DFT results

SrInAlF6 (space group P312) | r2SCAN meta-GGA | valence-band hole effective mass within the ab plane 2.5 m₀ | hole effective mass along the c axis 2.3 m₀
Ca2GeSe4Sn (space group P2/m, monoclinic) | r2SCAN+rVV10 | mh* at 14° from [101] 0.33 m₀ | m*h,b 0.39 m₀ | mh* at 15° from [10−1] 0.46 m₀
Na2BeSnAs2 (space group P3m1) | r2SCAN meta-GGA | valence-band hole effective mass within the ab plane 0.32 m₀
BrNdO3Te (space group P4/nmm, tetragonal) | r2SCAN+rVV10 | valence-band hole effective mass within the ab plane 1.1 m₀
Cs4WF10 (space group I4) | r2SCAN meta-GGA | hole effective mass along the c axis 36 m₀
BiO7Sn2Y (space group Imma, orthorhombic) | r2SCAN meta-GGA | hole effective mass along the c axis 0.84 m₀ | mh* along a 1.9 m₀ | m*h,b 2.5 m₀
Cu2S2Sn (space group Pm, monoclinic) | r2SCAN meta-GGA | m*h,b 0.51 m₀ | hole effective mass mh* at 3° from [001] 0.82 m₀ | effective mass of holes at 3° to the bc-plane normal 6.2 m₀
Tl2Ca(SeO3)2 (space group C2/m) | r2SCAN+rVV10 | hole effective mass mh* at 2° from the (001) normal 0.78 m₀ | m*h,b 2.0 m₀ | hole effective mass at 2 degrees from the crystallographic a direction 5.0 m₀
Ca3GaN3 (space group P63/m, hexagonal) | r2SCAN meta-GGA | valence-band hole effective mass within the ab plane 4.0 m₀ | hole effective mass along the c axis 0.80 m₀
Br2CeS2Tl2 (space group I4/mmm, tetragonal) | r2SCAN+rVV10 | valence-band hole effective mass within the ab plane 0.42 m₀
Ag3Cl2F (space group Cmc21) | r2SCAN meta-GGA | m*h,b 1.3 m₀ | hole effective mass along the c axis 1.5 m₀ | mh* along a 1.8 m₀
O6Pb2TiZr (space group R3, rhombohedral) | r2SCAN meta-GGA | valence-band hole effective mass within the ab plane 0.94 m₀ | hole effective mass along the c axis 1.1 m₀
Ag2BaBr8Ru (space group P-1, triclinic) | r2SCAN+rVV10 | mh* at 6° from [111] 2.0 m₀ | mh* at 6° from [1−10] 2.3 m₀ | mh* at 5° from [11−1] 7.3 m₀
CrMg14NiO16 (space group Pmmm, orthorhombic) | r2SCAN+U | hole effective mass along the c axis 0.39 m₀ | mh* along a 3.8 m₀
CsCuF5Pd (space group Imma, orthorhombic) | r2SCAN meta-GGA | mh* along a 0.52 m₀ | hole effective mass along the c axis 4.2 m₀ | m*h,b 8.0 m₀
Cs2PdRh2S4 (space group Fmmm, orthorhombic) | r2SCAN+rVV10 | mh* along a 1.1 m₀ | m*h,b 2.0 m₀